Simulation summary

| compound | space group | case | method | result |
|---|---|---|---|---|
| trigonal ordered LiSe₀.₇₅S₀.₂₅ | P3m1 | - | HSE06 | calculated band-gap energy 1.26 eV |
| c-boron arsenide | - | under 3 GPa | AM05 | ε_s 9.9 |